Calculated properties

r²SCAN gives the (31-2) facet of X2-yttrium monosilicate a surface energy of 1.31 J/m^2.
r2SCAN+U predicts that the (310) facet of magnesiochromite (magnesium chromite) (remark: may be polar) has a surface energy of 2.08 J/m^2.
r²SCAN predicts that the (112) facet of RbBa2HfO4F (No. 140) has a surface energy of 0.65 J/m^2.
r2SCAN+rVV10 gives the (310) facet of Tb2MnVO8 (No. 119) a surface energy of 0.97 J/m^2.